- Ga4B2N3P3 (P3m1): GGA-PBEsol calculated bandgap energy 0.00 eV
- 10H-ZnS, (0001) in-plane biaxial strain of +1.5%, no out-of-plane cell relaxation: HSE06@PBE calculated direct band gap 3.216 eV; vs experiment: unstrained ZnS (zincblende, F-43m): band gap = 3.54 eV (300 K, direct)
- Zn2SSe (P3m1), +1% biaxial strain in the (0001) plane: LDA (VWN) electron effective mass m* 0.11 m_0
- tetragonal Ti2MoNi (No. 123): MACE-MPA-0 (machine-learned potential) Hill shear modulus 42.63 GPa, Hill-averaged Young's modulus 115.9 GPa, elastic stiffness c11 222.9 GPa, elastic stiffness c12 115.5 GPa, elastic stiffness c13 91.14 GPa, elastic stiffness c33 202.0 GPa
- rhombohedral Ti3Nb2N5 (No. 166): GGA-PBE volume per atom 10.1 Å³ per atom
- trigonal In4TeSe2S (No. 156): PBE+D3(BJ) Hill shear modulus 14.52 GPa, Hill-averaged Young's modulus 36.76 GPa, elastic stiffness c11 59.50 GPa, elastic stiffness c12 20.37 GPa, elastic stiffness c13 13.45 GPa
- Pd2PtNi5 (P4/mmm): GGA-PBE electronic density of states near the Fermi level (within about 0.2 eV) 1.555 states/eV per atom, spin polarization near the Fermi level -72.64 %, largest local magnetic moment (spin contribution) 0.750 μB
- tetragonal Li2MnCoP2 (No. 115): PBE+rVV10L E_form -0.67 eV per atom
- orthorhombic ZnHgSeTe (No. 25): LDA calculated bandgap energy 0.00 eV
- hexagonal SnMoSe2Te2 (No. 187): GGA-PBEsol electronic density of states near the Fermi level (within about 0.2 eV) 0.326 states/eV per atom
- tetragonal CdMnBi2 (No. 129): PW91 (remark: not the ground state) magnetic moment per atom 0.85 μB per atom
- VAsBr (Cmmm), at 2 GPa: GGA-PBEsol lattice parameter a 8.526 Å, lattice parameter b 8.847 Å, c-axis lattice parameter 3.204 Å, theoretical density 5.654 g cm⁻³, mean NN distance 2.426 Å, smallest first-neighbour distance of bromine 2.451 Å